| Formula | System | Theory | Remark | Result |
|---|---|---|---|---|
| transfer of an H atom from adsorbed Mo((CH3)3CN)2(N(CH3)2)2 to the Mo(110) surface, giving Mo(CH3C(CH2)(CH3)N)((CH3)3CN)(N(CH3)2)2* + H*, with 14.3 Al atoms per nm² already adsorbed | periodic surface cell of 1.75 square nanometres | harmonic transition-state theory on optB88-vdW//rev-vdW-DF2 | the same calculation in rev-vdW-DF2 missed its lab check on clean surfaces' barriers; may be too fast, as any rise to the separated fragments isn't counted | base-10 logarithm of the forward reaction rate constant in s⁻¹ at 200 °C 0.5; base-10 logarithm of the forward reaction rate constant in s⁻¹ at 300 °C 2.6; base-10 logarithm of the forward reaction rate constant in s⁻¹ at 400 °C 4.1; log10 of the probability of reaction per surface impingement from the gas at 300 °C -2.6 |
| dissociation of adsorbed Al(CH3)F into adsorbed Al(CH3) and F on Rh(100) | - | harmonic transition-state theory on r2SCAN+rVV10//rev-vdW-DF2 | the same calculation in rev-vdW-DF2 missed its lab check on barriers | base-10 logarithm of the forward reaction rate constant in s⁻¹ at 200 °C 0.4; base-10 logarithm of the forward reaction rate constant in s⁻¹ at 300 °C 2.7; base-10 logarithm of the forward reaction rate constant in s⁻¹ at 400 °C 4.3; log10(k_rev/s⁻¹) at 300 °C, per site at unit coverages 9.8 |
| step Ir(acac)3* → Ir(CH3C(O)CC(CH3)O)(acac)2* + H* on the (211) face of iridium precovered by 5.5 CO adsorbates per nm² | 1.82 nm² cell, acac: acetylacetonate | harmonic transition-state theory on RPBE//rev-vdW-DF2 | may be too fast, as any rise to the separated fragments isn't counted; the reactant is unbound in this method, so this means little | base-10 logarithm of the forward reaction rate constant in s⁻¹ at 200 °C 3.2; base-10 logarithm of the forward reaction rate constant in s⁻¹ at 300 °C 4.9; base-10 logarithm of the forward reaction rate constant in s⁻¹ at 400 °C 6.2 |
| the reaction SiH(CH3)3* → SiH(CH3)2* + CH3* on Ru(0001) precovered with 5.9 Cl per nm² | 1.02 nm² cell | harmonic transition-state theory on optB88-vdW//rev-vdW-DF2 | the same calculation in rev-vdW-DF2 missed its lab check on clean surfaces' barriers; the barrier may be too high, as the path starts above the reactants' lowest state; only an estimate, as no saddle converged; may be too fast, as any rise to the separated fragments isn't counted | base-10 logarithm of the forward reaction rate constant in s⁻¹ at 200 °C 2.0; base-10 logarithm of the forward reaction rate constant in s⁻¹ at 300 °C 3.5; base-10 logarithm of the forward reaction rate constant in s⁻¹ at 400 °C 4.6 |
| surface reaction Al(CH3)3F(ads) + RuF4(ads) → Al(CH3)2F(ads) + Ru(CH3)F4(ads) on Al/Ru-terminated RuAl(110) | - | harmonic transition-state theory on RPBE//rev-vdW-DF2 | a bond is so stretched that an adsorbate may be little more than its pieces; the path may not begin at the reactant's pose; further bonds break past the saddle | log10 of the forward rate constant in site⁻¹ s⁻¹ at 200 °C and unit coverages 3.4; log10 of the forward rate constant in site⁻¹ s⁻¹ at 300 °C and unit coverages 5.2; log10 of the forward rate constant in site⁻¹ s⁻¹ at 400 °C and unit coverages 6.4 |